First-principles data

| Compound | Symmetry | Functional | Energy above hull [meV/atom] | Cohesive energy [eV/atom] | Density [g/cm³] | Formation energy with spin-orbit coupling [eV/atom] |
|---|---|---|---|---|---|---|
| C8H6O3W | P21/c | r²SCAN+rVV10 | 374 | 5.40 | 2.75 | -0.248 |